First-principles data

compound & symmetry & system & functional & volume [A^3/atom] \\
\hline
Ba5In & P4/mmm, no. 123 & - & r2SCAN & 57.4 \\
TaWMo2S8 & P3m1, no. 156 & ε_biax = +1.5% in the (0001) plane & rVV10 & 19.4 \\